First-principles data

1. interface between NbIr and diamond (111): DFT-r2SCAN interface energy E_int 3.46 J/m^2